{"formula": "In2O3 (Ia-3) with Mo on 3.12% of the In sites (9.5×10²⁰ cm⁻³)", "case": "periodic array of neutral dopants, site beside 6 O, at the undoped r2SCAN lattice, site symmetry -3, no spin-orbit coupling", "xc": "LAK on r2SCAN geometries", "remark": "not checked against measurements; another form is close in energy, and other methods may prefer it; dopant states pin the Fermi level, so the carrier count is an estimate", "mean energy of the minority-spin Mo d level in the conduction band (above the valence band edge) [eV]": 5.40, "bottom of the minority-spin Mo d level in the conduction band (above the valence band edge) [eV]": 5.00, "top of the minority-spin Mo d level in the conduction band (above the valence band edge) [eV]": 5.72, "filling of the minority-spin Mo d level in the conduction band [%]": 0.0, "share on Mo of the minority-spin Mo d level in the conduction band [%]": 52}